Computed values

According to ωB97M-V//r2SCAN+rVV10, the reaction GaCl3 → GaCl2* + Cl* at a full inhibitor layer of (dimethylamino)trimethylsilane (bound by SiMe3(NMe2) + H* → SiC3H9* + C2H7N; 2.5 per nm²), less one molecule per cell, on amorphous HfO2 with 6.7 OH/nm² (1.19 nm² of surface per supercell) (remark: not checked against measurements; one patch of a glass that a learned potential made) has a reaction energy with the products still adsorbed, referenced to the separated reactants of -2.23 eV.